Formula  Symmetry  Functional  Remark  m<sub>e</sub>* [m_e]
YAgSeS  Cm  PBEsol  -  1.00
Ti3Mn3IrRh2Sn3  Imm2  r2SCAN  doubtful: the gap is so narrow that the bands may be inverted  1.89
Sr<sub>3</sub>BaS<sub>4</sub>  Pm-3m, cubic  r2SCAN+D4+SOC  -  0.43
Cd<sub>2</sub>Zn<sub>3</sub>SeTe<sub>4</sub>  R3m, rhombohedral  PBEsol  -  0.07
Co4P4SeS3  R3  PBEsol+U  -  2.59
Mg<sub>2</sub>CdZnSe<sub>2</sub>S<sub>2</sub>  Amm2, orthorhombic  r2SCAN  -  0.20
YTaN<sub>2</sub>O  Ima2, orthorhombic  r2SCAN-L  -  0.47
MgCdSnSeS<sub>2</sub>  Cm, monoclinic  r2SCAN+D3(BJ)-ATM  doubtful  0.27